First-principles data

Fe$_{2}$B$_{3}$ (space group P6$_{3}$/mmc), Ni$_{\mathrm{Fe}}$ center, x_Ni = 25% | PBEsol | N(E) within ~0.4 eV of E$_{F}$: 0.407 states/eV per atom
Sc$_{2}$TiGa$_{9}$ (space group P4/mmm) | r2SCAN+rVV10 | N(E) within ~0.4 eV of E$_{F}$: 0.371 states/eV per atom
BaPt$_{4}$In (space group F$\bar{4}$3m) | HSE06 (remark: doubtful) | N(E) within ~0.4 eV of E$_{F}$: 0.272 states/eV per atom
TaW$_{5}$ (space group C2/m), v$_{\mathrm{W}}^{0}$ center (site 3 of 3), 36 atoms per supercell | r2SCAN+SOC | N(E) within ~0.4 eV of E$_{F}$: 0.445 states/eV per atom
Pt4SSe5Te2 (space group P3m1), As substituting for Se (site 1 of 5), 1 in 15 | HSE06 | N(E) within ~0.4 eV of E$_{F}$: 0.159 states/eV per atom
AuAg (space group P$\bar{6}$m2) | rSCAN | N(E) within ~0.4 eV of E$_{F}$: 0.271 states/eV per atom
Heusler MnCo$_{2}$Sn, Bi$_{\mathrm{Sn}}$ center, 1 out of 8 | BEEF-vdW | N(E) within ~0.4 eV of E$_{F}$: 0.415 states/eV per atom | spin polarization near the Fermi level: 46.44 % | maximum local spin moment: 3.256 μB
Pt7Cu (space group Fm-3m) | LDA | N(E) within ~0.4 eV of E$_{F}$: 1.165 states/eV per atom